First-principles data

We ran DFT (PBEsol) on Hf4AlC2Se (P-6m2) (+1.5% biaxial strain in the (0001) plane) and found that its cell volume per atom is 16.2 Å3/atom.